Computed values

- polar orthorhombic (Pca21) ZrO2 with Y on 3.12% of the cation sites and F on 1.56% of the anion sites, stress-free, one quasi-random Zr31YO63F cell, uniform polarization reversal through the tetragonal structure: HSE06 on r2SCAN+rVV10 geometries calculated energy band gap (at the transition state) 5.80 eV
- Al,Gd-codoped polar orthorhombic (Pca2_1) HfO$_2$ with Al on 3.12% and Gd on 3.12% of the cation sites and compensating vacancies on 1.56% of the O sites, fully relaxed, one Hf$_{30}$AlGdO$_{63}$ SQS, uniform shift-across (SA) switching path through Pbcm, O passing through the cation planes: HSE06 on r2SCAN+rVV10 geometries (remark: 4f levels left out) calculated energy band gap (at the transition state) 5.24 eV
- bilayer of α-In2Se3-type Ga2Se3 (fourfold side down) in AbBcA CaAbC stacking, stacking sequence read from the bottom up, capital letters denote anions: rev-vdW-DF2 (remark: not checked against measurements; rough, as the gap is nearly or fully closed) calculated energy band gap 0.04 eV
- Pca2_1 HfO$_2$:Si with 6.25% Si on the cation sublattice and 1.56% uncompensated O vacancies on the O sublattice, relaxed lattice parameters and positions (zero stress), one Hf$_{30}$Si$_2$O$_{63}$ SQS, no configurational averaging: DFT (r2SCAN) (remark: not checked against measurements) calculated energy band gap (counting any defect levels) 1.79 eV
- 1L-PtS$_2$ on polar 1L α-In$_2$Se$_3$, 2×2 PtS$_2$ on the tetrahedral side of a √3×√3 polar layer strained to match, 30° twist, P toward PtS$_2$: optB86b-vdW (remark: not checked against measurements) calculated energy band gap 0.72 eV
- Gd,Ga-codoped polar orthorhombic (Pca2_1) Hf$_{0.5}$Zr$_{0.5}$O$_2$ with Gd on 6.25% and Ga on 6.25% of the cation sites and compensating vacancies on 3.12% of the O sites, 0 GPa, one Hf$_{14}$Zr$_{14}$Gd$_2$Ga$_2$O$_{62}$ quasirandom supercell, lowest of the unconstrained ferroelectric switching paths found, 32 formula units: HSE06 on r2SCAN+rVV10 geometries (remark: 4f levels left out) calculated energy band gap (at the transition state) 5.00 eV
- 3-layer stack of α-In2Se3 (fourfold side down) in AbBcA BcCaB CaAbC stacking, stacking sequence read from the bottom up, capital letters denote anions: optB86b-vdW (remark: not checked against measurements; rough, as the gap is nearly or fully closed; a negative gap means that bands overlap) calculated energy band gap -0.08 eV
- rock salt GaN with Lu on 33.3% of the cation sites, stress-free, one quasi-random Ga32Lu16N48 cell: HSE06 on r2SCAN+rVV10 geometries (remark: this method missed its lab check) calculated energy band gap (counting any defect levels) 2.80 eV
- polar orthorhombic (Pca21) HfO2 with Ti on 25% of the cation sites, stress-free, one quasi-random Hf24Ti8O64 cell: HSE06 on r2SCAN+rVV10 geometries (remark: not checked against measurements) calculated energy band gap (counting any defect levels) 4.30 eV
- ZrO$_2$, tetragonal, S.G. P42/nmc, cation sites 6.25% La and 6.25% Nb, Zr$_{28}$La$_2$Nb$_2$O$_{64}$ SQS supercell, one configuration, matched to the polar phase's (001) plane at -2% biaxial strain, own lowest-energy orientation: DFT-LDA (remark: not checked against measurements) calculated energy band gap (counting any defect levels) 3.23 eV
- centrosymmetric orthorhombic (Pbcn) HfO$_2$ with Mg dopants on 3.12% of the metal sites and dopant-compensating vacancies on 1.56% of the O sites, Hf$_{31}$MgO$_{63}$ SQS supercell, one configuration, matched to the polar phase's (001) plane at -1% biaxial strain, own lowest-energy orientation: DFT (r2SCAN) (remark: not checked against measurements) calculated energy band gap (counting any defect levels) 4.41 eV
- centrosymmetric orthorhombic (Pbcn) HfO$_2$ with Al dopants on 6.25% of the metal sites and dopant-compensating vacancies on 1.56% of the O sites, relaxed lattice parameters and positions (zero stress), one Hf$_{30}$Al$_2$O$_{63}$ SQS, no configurational averaging: HSE06 on r2SCAN+rVV10 geometries (remark: not checked against measurements) calculated energy band gap (counting any defect levels) 5.51 eV
- In-doped polar orthorhombic ZrO$_2$ (Pca2₁) with In on 12.5% of cation sites and charge-compensating vacancies on 3.12% of O sites, relaxed lattice parameters and positions (zero stress), one Zr$_{28}$In$_4$O$_{62}$ SQS, no configurational averaging: HSE06 on r2SCAN+rVV10 geometries (remark: not checked against measurements) calculated energy band gap (counting any defect levels) 4.93 eV
- cubic rocksalt (B1) AlN with magnesium and titanium substituting 8.33% and 8.33% of the cations, respectively, relaxed lattice parameters and positions (zero stress), one Al$_{40}$Mg$_4$Ti$_4$N$_{48}$ SQS, no configurational averaging: HSE06 on r2SCAN+rVV10 geometries (remark: this method missed its lab check) calculated energy band gap (counting any defect levels) 2.41 eV
- wurtzite AlN co-doped with Ca (8.33% of cation sites) and Hf (8.33% of cation sites), relaxed lattice parameters and positions (zero stress), one Al$_{40}$Ca$_4$Hf$_4$N$_{48}$ SQS, no configurational averaging: hybrid DFT (HSE06) (remark: this method missed its lab check) calculated energy band gap (counting any defect levels) 3.73 eV
- AlN in the NaCl (B1) structure containing 6.25% boron on the metal sites, relaxed lattice parameters and positions (zero stress), one Al$_{45}$B$_3$N$_{48}$ SQS, no configurational averaging: HSE06 on r2SCAN+rVV10 geometries (remark: this method missed its lab check) calculated energy band gap (counting any defect levels) 4.74 eV
- vacancy-compensated ZrO$_2$:La (space group Pca21, 6.25 at.% La on a cation basis, 1.56% of O sites empty, dopants filling neighboring cation planes ⊥ c in turn), Zr$_{30}$La$_2$O$_{63}$ periodic cell, no epitaxial constraint, relaxed lattice: DFT (r2SCAN) (remark: not checked against measurements) calculated energy band gap (counting any defect levels) 4.00 eV
- wurtzite AlN with Lu on 8.33% of the cation sites, (0001) film at -2% biaxial strain, one quasi-random Al44Lu4N48 cell: HSE06 on r2SCAN+rVV10 geometries (remark: this method missed its lab check) calculated energy band gap (counting any defect levels) 5.36 eV
- polar orthorhombic (Pca21) ZrO2 with Ti on 6.25% of the cation sites, (111) film at -3% biaxial strain, one quasi-random Zr30Ti2O64 cell, uniform polarization reversal through the tetragonal structure: HSE06 on r2SCAN+rVV10 geometries calculated energy band gap (at the transition state) 4.62 eV
- halite-structured AlN with a cation-site Zn occupancy of 18.8% and compensating nitrogen vacancies making up 6.25% of the N sublattice, relaxed lattice parameters and positions (zero stress), one Al$_{39}$Zn$_9$N$_{45}$ SQS, no configurational averaging: DFT (PBEsol) (remark: the same calculation in HSE06 missed its lab check) calculated energy band gap (counting any defect levels) 1.63 eV
- wurtzite AlN co-doped with Zn (8.33% of cation sites) and Zr (8.33% of cation sites), (0001) layer biaxially strained by -3%, one Al$_{40}$Zn$_4$Zr$_4$N$_{48}$ quasirandom cell, no configurational averaging: DFT-LDA (remark: the same calculation in HSE06 missed its lab check) calculated energy band gap (counting any defect levels) 2.29 eV
- tetragonal (P42/nmc) Hf0.5Zr0.5O2 with Gd on 12.5% of the cation sites and compensating vacancies on 3.12% of the O sites, clamped to the polar phase's (001) plane at -2% biaxial strain, in its own lowest orientation, one quasi-random Hf14Zr14Gd4O62 cell: HSE06 on r2SCAN+rVV10 geometries (remark: not checked against measurements; the tetragonal cell is distorted, and is tetragonal only on average; nearer to cubic than to tetragonal; 4f levels left out) calculated energy band gap (counting any defect levels) 5.50 eV
- a 5-layer stack of BN in Ab Bc Ab Ca Ac stacking, sites lettered from the bottom, anions in capitals: rev-vdW-DF2 (remark: not checked against measurements) calculated energy band gap 4.13 eV
- ZB AlN containing 8.33% zinc and 8.33% titanium (cation basis), relaxed lattice parameters and positions (zero stress), one Al$_{40}$Zn$_4$Ti$_4$N$_{48}$ SQS, no configurational averaging: HSE06 on r2SCAN+rVV10 geometries (remark: this method missed its lab check) calculated energy band gap (counting any defect levels) 2.77 eV
- layered hexagonal Al$_{0.67}$Sc$_{0.33}$N alloyed with In (12.5% of the cation sublattice), flat layers imposed, relaxed lattice parameters and positions (zero stress), one Al$_{26}$Sc$_{16}$In$_6$N$_{48}$ SQS, no configurational averaging: DFT (r2SCAN) (remark: the same calculation in HSE06 missed its lab check) calculated energy band gap (counting any defect levels) 2.12 eV
- polar orthorhombic (Pca21) ZrO2 with Mg on 3.12% of the cation sites and compensating vacancies on 1.56% of the O sites, (001) film at -2% biaxial strain, one quasi-random Zr31MgO63 cell: HSE06 on r2SCAN+rVV10 geometries (remark: not checked against measurements) calculated energy band gap (counting any defect levels) 5.18 eV
- Ni-doped polar orthorhombic Hf$_{0.5}$Zr$_{0.5}$O$_2$ (Pca2₁) with Ni on 9.38% of cation sites and charge-compensating vacancies on 4.69% of O sites, relaxed lattice parameters and positions (zero stress), one Zr$_{15}$Hf$_{14}$Ni$_3$O$_{61}$ SQS, no configurational averaging: DFT (PBEsol) (remark: not checked against measurements) calculated energy band gap (counting any defect levels) 0.39 eV
- Al-substituted rutile TiO$_2$ with interstitial hydrogen (8-f.u. supercell, 1 Al_Ti, 1 H_i), most stable candidate in the search, (101) layer of P1 symmetry locked in plane to the RuO$_2$ lattice: DFT (PBEsol) (remark: not checked against measurements; for one orientation of the dopants) calculated energy band gap 2.24 eV
- WSe$_2$/MoSe$_2$/WSe$_2$ trilayer with AbA BcB CaC stacking (bottom to top), stacking order: bottom → top, anions: uppercase, in-plane lattices: strained to match: rev-vdW-DF2 (remark: not checked against measurements) calculated energy band gap 1.09 eV
- rock salt GaN with Zn on 8.33% of the cation sites and O on 8.33% of the anion sites, stress-free, one quasi-random Ga44Zn4N44O4 cell: HSE06 on r2SCAN+rVV10 geometries (remark: this method missed its lab check) calculated energy band gap (counting any defect levels) 2.05 eV
- HfO$_2$ in the orthorhombic Pbcn structure with 3.12% In and 3.12% Nb substitution on the cation sublattice, relaxed lattice parameters and positions (zero stress), one Hf$_{30}$InNbO$_{64}$ SQS, no configurational averaging: DFT-LDA (remark: not checked against measurements) calculated energy band gap (counting any defect levels) 3.72 eV
- polar orthorhombic (Pca21) HfO2, (001) film at -2% biaxial strain: G0W0@r2SCAN on r2SCAN+rVV10 geometries (remark: not checked against measurements) calculated energy band gap 6.52 eV